Simulation summary

formula	space group	functional	result
LiHf4S7	R3m	r2SCAN+rVV10	ρ_calc 6.63 g cm⁻³; E_hull (compound itself excluded from the hull) 67 meV per atom; E_coh per atom 5.87 eV atom⁻¹; Fermi-level density of states 0.22 per eV per atom
orthorhombic Bi2 Ca1 Ni1 Pt1 Ti1	No. 24	r²SCAN	ρ_calc 9.64 g cm⁻³; E_hull (compound itself excluded from the hull) 90 meV per atom; E_coh per atom 4.22 eV atom⁻¹
tetragonal Be3 Mg1 Se4	No. 121	r2SCAN+rVV10	ρ_calc 3.99 g cm⁻³; E_hull (compound itself excluded from the hull) 59 meV per atom; E_coh per atom 4.05 eV atom⁻¹
orthorhombic Al2 C2 Ga1 N3 Si2	No. 44	r²SCAN	ρ_calc 3.86 g cm⁻³; E_coh per atom 5.75 eV atom⁻¹